| Formula | Symmetry | Case | Theory | Lowest optical phonon at the zone centre (negative if imaginary) [cm⁻¹] |
|---|---|---|---|---|
| Y3In2Ga3 | P-6m2 | - | PET-OMat-S (machine-learned potential) | -36.89 |
| Ga2BAs3 | Imm2 | (010) plane strained biaxially by -3% | LDA | 73.86 |